First-principles data

| Formula | Symmetry | Method | Net moment [μB/atom] |
|---|---|---|---|
| Cd₂InBi₅ | Cm | r²SCAN+rVV10 | 0.00 |
| Ag₂CdGeTe₄ | I4̄m2 | r²SCAN | 0.00 |
| GeSe (germanium selenide) | P2₁3 | r²SCAN | 0.00 |
| Si₁₂C₁₃P | I4̄ | r²SCAN | 0.00 |
| Cu₂AlGe₂Si₂BAs₈ | P4̄ | HSE06 | 0.00 |
| TiSnSi₂Se₆ | R3 | r²SCAN+rVV10 | 0.00 |
| BaSr2PbTe4 | Pmm2 | r²SCAN+rVV10 | 0.00 |
| Co₈Pt | I4/mmm | r²SCAN | 1.72 |